| compound | case | method | remark | energy relative to 0.937 wurtzite ZnO + 0.063 wurtzite BeO [meV per formula unit] |
|---|---|---|---|---|
| rock-salt ZnO with 1 Be for Zn in 16 formula units | stress-free | DFT-PBEsol | not checked against measurements | 308.4 |